According to PBE0-D3(BJ), the gas-phase reaction Ir(EtCp)(cod) → Ir(cod) + EtCp (cod: 1,5-cyclooctadiene) (remark: not checked against measurements) has a reaction enthalpy at 298 K of 465.8 kJ mol⁻¹ and an entropy change of the reaction at 298 K and 1 bar of 222 J/(mol K).
According to PBEsol on r2SCAN geometries, the recoil ejection of Cl from the surface of H-terminated Si(111) (one H per surface Si) after addition of 0.9 HCl per nm² (Cl bonded to 1 surface Si atom and 0.15 Å lower than the highest atom, initial velocity along the outward normal, 1.15 nm² supercell, T = 0 K) (remark: the same calculation in r2SCAN missed its lab check on differences between elements' cohesive energies) has a ΔE for removal of neutral Cl to infinity (all atoms frozen) of 4.43 eV.
At the ωB97X-D3(BJ) level, gaseous Al(SiCl3)Cl2⁻ (doublet, anion of: dichloro(trichlorosilyl)aluminium) shows a net atomic charge of aluminum in the Hirshfeld scheme of 0.08 e, a Hirshfeld charge on the trichlorosilyl ligand of -0.42 e, a partial charge (Hirshfeld) per terminal Cl on the central Al of -0.33 e, an unpaired spin population on aluminum from Hirshfeld analysis of 0.70, a Hirshfeld spin population on the trichlorosilyl ligand of 0.16 and a Hirshfeld ρs per terminal Cl at the central Al of 0.07.
At the r2SCAN-D4//ωB97X-D3(BJ) level, the gas-phase protolysis Zn(C2H5)2 + CH3OH → Zn(C2H5)(CH3O) + C2H6 shows an enthalpy of reaction at 298 K of -77.4 kJ mol⁻¹.